DFT results

La4SeSO12 [C2]
functional: PBEsol
energy of mixing from La2SO6 and La2SeO6 in the C2/c structure: 2.195 meV/atom